Crystal; Space group; Case; Theory; Remark; Result
BiSb; #160; +4.5% axial strain in the [0001] direction; SCAN; without LO-TO splitting; highest Γ-point phonon frequency 124 cm⁻¹
Ge4Ni3Pt; #123; at p = 15 GPa; PW91; -; density of states N(E) averaged over approximately EF ± 0.2 eV 0.450 states/eV per atom